First-principles data

1. ZnSn3Te4 (space group Pm-3m): PBEsol (remark: doubtful: the cell and its end members may not have kept one structure) energy of mixing from SnTe and ZnTe in the Fm-3m structure 38.14 meV/atom